First-principles data

Formula  Case  Theory  Remark  Result
SiH(CH$_{3}$)$_{2}$ adsorbed on the Ni(111) surface  -  rev-vdW-DF2  this method missed its lab check  formation energy (against CH4(g), SiH4(g) and H2(g)) -1.08 eV
SiOC(CH3)(CHC(CH3)(O)) adsorbed on Ru/Si-terminated CsCl-type RuSi(110)  -  optB88-vdW//rev-vdW-DF2  the same calculation in rev-vdW-DF2 missed its lab check  formation energy (against CH4(g), H2O(g), SiH4(g) and H2(g)) 3.95 eV
nitrogen incorporated in place of oxygen in an amorphous In-Zn-O network (In-to-Zn ratio of 1 to 2)  at an O site originally bonded to Zn at 1.92 Å, Zn at 1.99 Å, Zn at 2.08 Å, In at 2.10 Å, Fermi level at the conduction band minimum, against ½N2 and ½O2  DFT-HSE06  a learned potential made the glass; not checked against measurements, and a related check on crystals missed; a single hole may be bound too weakly; one site in one model  formation energy (charge 0) 4.82 eV
IrO(acac)/Ir(211)  acac: acetylacetonate  optB88-vdW//rev-vdW-DF2  the same calculation in rev-vdW-DF2 missed its lab check  formation energy (against Ir(s), CH4(g), H2O(g) and H2(g)) 3.87 eV
substitutional F at the O site in low-density amorphous InGaZnO$_{4}$ (ρ = 4.75 g/cm³)  mean over sites, Fermi level at the conduction band minimum, against ½F2 and ½O2  HISS  a learned potential made the glass; not checked against measurements; some of its traps are shallow in r2SCAN, and may ionise in a larger cell  formation energy (charge -1) -0.10 eV
one N atom replacing one O atom in amorphous In-Ga-Zn oxide (In:Ga:Zn atomic ratio 4:2:3)  at an O site originally bonded to Ga at 1.82 Å, Zn at 1.97 Å, Zn at 2.02 Å, In at 2.26 Å, Fermi level at the conduction band minimum, against ½N2 and ½O2  HISS  a learned potential made the glass; not checked against measurements, and a related check on crystals missed; one site in one model  formation energy (charge +1) 6.58 eV; formation energy (charge -1) 3.91 eV
Rh(C2H4)2Cp adsorbed on Rh(111) precovered with 10.2 O per nm²  1.57 nm² cell  r2SCAN+rVV10//rev-vdW-DF2  the same calculation in rev-vdW-DF2 missed its lab check on clean surfaces; the slab's lower magnetic state isn't used  formation energy (against Rh(C2H4)2Cp(g)) -1.40 eV
CH$_{3}$N(CH$_{2}$)CH$_{3}$ adsorbed on the Mo(110) surface  -  RPBE//rev-vdW-DF2  the same calculation in rev-vdW-DF2 missed its lab check  formation energy (against CH4(g), NH3(g) and H2(g)) 3.12 eV
oxygen interstitial defect in amorphous In-Ga-Zn oxide of metal composition In:Ga:Zn = 3:1:2  at a site where it rests at charge 0 as a peroxide ion, with O bonded to Zn at 2.02 Å, and O bonded to Zn at 1.93 Å, Ga at 1.98 Å, In at 2.39 Å, Fermi level at the conduction band minimum, against ½O2  DD-PBE0  a learned potential made the glass; not checked against measurements, and a related check on crystals missed; one site in one model  formation energy (charge 0) 1.39 eV; formation energy (charge -2) -0.93 eV
Ru(CH3C(O)CHC(CH2)O)(acac) adsorbed on Ru(10-15)  acac: acetylacetonate  rev-vdW-DF2  this method missed its lab check  formation energy (against Ru(s), CH4(g), H2O(g) and H2(g)) 6.84 eV
interstitial F in amorphous In-Ga oxide (In:Ga = 1:2)  at a site where it rests at charge -1 as a fluoride ion, with F bonded to Ga at 1.95 Å, In at 2.11 Å, Fermi level at the conduction band minimum, against ½F2  HSE06 (relaxed in HSE06)  a learned potential made the glass; not checked against measurements; one site in one model  formation energy (charge -1) -3.66 eV
CHCHC–TiSi$_{2}$(131) adsorption system (Strukturbericht C54 substrate, Si/Ti termination, Miller indices in the a < b < c setting)  -  optB88-vdW//rev-vdW-DF2  the same calculation in rev-vdW-DF2 missed its lab check  formation energy (against CH4(g) and H2(g)) 3.00 eV